## magnesium metaborate in Cccm
DFT-PBEsol results
effective mass of electrons: 0.57 m_0

## SrCa2P2 in P-3m1
WC results
effective mass of electrons: 0.71 m_0

## Zn2Hg2Se2STe in Pm
r2SCAN+D4 results
remark: doubtful: the gap is so narrow that the bands may be inverted
effective mass of electrons: 0.05 m_0

## Ca3SrNb2O9 in P-3m1
EV93 results
effective mass of electrons: 0.93 m_0